DFT results

crystal & symmetry & method & result \\
\hline
YPdF5 & #2 & r2SCAN + spin-orbit coupling & VB spin splitting 0.00 meV; linear-in-k valence-band spin-splitting parameter 0.00 eV Å; spin splitting of the conduction band 0.00 meV; coefficient α of the linear-in-k spin splitting in the conduction band 0.00 eV Å \\
BaSnS2 & #31 & r2SCAN + spin-orbit coupling & VB spin splitting 0.00 meV; spin splitting of the conduction band 26 meV \\